compound & symmetry & case & method & remark & result & measured \\
\hline
Pd8Ga2Ge & Immm & neutral O interstitial, 33-atom cell & r²SCAN & - & max. displacement of host atoms 0.694 Å & - \\
Fe3 Pt2 & I4/mmm, #139 & - & WC & - & electronic density of states near the Fermi level (within about 0.2 eV) 0.914 states/eV per atom; spin polarisation in the vicinity of the Fermi level -66.07 %; maximum spin magnetic moment on a single atom 3.060 μ_B & - \\
Pb1 Sn1 Te2 & Amm2, #38 & free-standing 2D crystal, 3-layer-thick film & LDA & doubtful & E$_{vac}$ − E$_{CBM}$ 3.50 eV & - \\
Li1 N2 U1 & I4$_1$/amd, #141 & (001) slab, film thickness 8.3 Å & LDA & - & electronic density of states near the Fermi level (within about 0.2 eV) 1.274 states/eV per atom; spin polarisation in the vicinity of the Fermi level 91.72 %; maximum spin magnetic moment on a single atom 0.853 μ_B & - \\
FeNiSnO4 & Imma & Bi substituting for Fe, 1 in 4 & optPBE-vdW & doubtful: the average over energy may be far from the value at the Fermi level itself, and can even change the other way & electronic density of states near the Fermi level (within about 0.4 eV) 0.470 states/eV per atom & - \\
perovskite CdSnO$_3$ & - & (100) slab, film thickness 5.6 Å & LDA & - & E$_{vac}$ − E$_{CBM}$ 5.54 eV & - \\
Cd1 S2 Sn1 & P4/mmm, #123 & neutral interstitial Cd, supercell size: 32 atoms & PBEsol & - & electronic density of states near the Fermi level (within about 0.4 eV) 0.196 states/eV per atom & - \\
LaIrAuGa2 & P4/nmm & (100) surface, 6.4 Å film & vdW-DF-C09 & doubtful: it includes the strain energy of another functional's geometry & surface energy σ 1.50 J m-2 & - \\
Al2 Eu1 Ga2 & I4/mmm, #139 & (100) slab, film thickness 6.3 Å & r²SCAN & - & work function φ 4.08 eV & - \\
NiZnAs & P4/nmm & (001) surface, 5.5 Å film & PBEsol & - & surface energy σ 0.98 J m-2 & - \\
Cr2Mn & - & (0001) film, about 12 Å thick ({111} on the underlying cubic axes) & PBEsol+DMFT & - & maximum long-time d-shell magnetic moment in the paramagnetic phase 0.683 μ_B; maximum equal-time d-shell moment 2.232 μ_B; quasiparticle mass enhancement 1.495 & - \\
Al1 Ni4 V1 & C2/m, #12 & - & r2SCAN+rVV10 & - & atomic volume 11.1 Å³ per atom & - \\
Cl6 K1 Li1 Pd1 & P312, #149 & - & rSCAN & - & theoretical VBM–CBM gap 1.71 eV & - \\
Zn2Hg3SeTe4 & C2 & - & r²SCAN & - & E$_{mix}$ (ref. Zn$_5$SeTe$_4$ and Hg$_5$SeTe$_4$, both I$\bar{4}$) 4.588 meV per atom & - \\
CrGaB2O6 & R-3 & H substituting for O, 1 in 24 & HSE06 & - & theoretical energy gap between occupied and unoccupied states 2.165 eV; total magnetic moment per cell 13 μ_B; maximum spin magnetic moment on a single atom 3.667 μ_B & - \\
Co2 Ni3 Pd1 & C2/m, #12 & - & HSE06 & doubtful: it includes the strain energy of another functional's geometry & formation energy from the elements -0.12 eV/atom & - \\
Al6 C3 N2 & R$\bar{3}$m, #166 & S substituting for C (6-fold site), site fraction 1/12 & LDA & - & theoretical energy gap between occupied and unoccupied states 0.000 eV & - \\
ZnSnPSb & Cc & (010) surface, 12.7 Å film & HSE06 & - & E$_{vac}$ − E$_{CBM}$ 4.26 eV & - \\
AlOCl & Pca21 & sheet, 1 layer & HSE06+D3 & - & theoretical smallest direct gap 5.896 eV & - \\
C2 P2 Ti1 V3 & P3m1, #156 & S substituting for P (next to 3 Ti and 3 V), site fraction 1/8 & r²SCAN & - & electronic density of states near the Fermi level (within about 0.4 eV) 0.402 states/eV per atom & - \\
P1 Rh4 Si1 & R$\bar{3}$m, #166 & - & r²SCAN & - & electronic density of states near the Fermi level (within about 0.4 eV) 0.502 states/eV per atom & - \\
Cu1 Pt5 & Cmmm, #65 & (010) slab, film thickness 17.4 Å & r²SCAN & - & theoretical VBM–CBM gap 0.00 eV & - \\
ordered Sc$_{0.5}$Al$_{0.5}$N & P3m1, #156 & Ge substituting for Al (site 1 of 2), site fraction 1/8 & r²SCAN & - & substitution energy 4.31 eV & - \\
SrRh2Sn2 & P4/nmm & (100) surface, 9.0 Å film & optPBE-vdW & - & work function φ 3.96 eV & - \\
Bi1 F1 O3 S1 & P2$_1$/m, #11 & (010) slab, film thickness 10.6 Å & HSE06 & - & theoretical VBM–CBM gap 4.14 eV & - \\
K1 Li1 O2 Zn1 & C2/m, #12 & (110) slab, film thickness 9.4 Å & OFR2 & - & theoretical smallest direct gap 1.796 eV & - \\
Ag2 Cu3 Ir1 Ni6 & Immm, #71 & - & PBEsol & - & atomic volume 12.0 Å³ per atom & - \\
ordered CaAl$_{0.25}$Ga$_{0.75}$AsO & Cm, #8 & - & r²SCAN & - & atomic volume 18.8 Å³ per atom & - \\
Zn1 Zr5 & P4/mmm, #123 & - & r2SCAN+rVV10+SOC & doubtful: it includes the strain energy of another functional's geometry & formation energy from the elements -0.08 eV/atom & - \\
C1 Ge2 Si7 & Imm2, #44 & Sn substituting for Ge (next to 2 C and 2 Si), 25% Sn doping & HSE06 & - & theoretical widest DOS gap near the Fermi level E$_F$ 0.276 eV; theoretical energy gap between occupied and unoccupied states 0.276 eV & - \\
Te1 Zn1 & P$\bar{3}$m1, #164 & - & revM06 & - & theoretical widest DOS gap near the Fermi level E$_F$ 3.492 eV; theoretical energy gap between occupied and unoccupied states 3.492 eV & Te1 Zn1 (phase not stated): band gap = 2.26 eV (300 K, direct; zincblende and wurtzite not distinguished) \\
Ag1 Cd2 Y1 & Imm2, #44 & - & PBEsol & - & incompressibility 79 GPa & - \\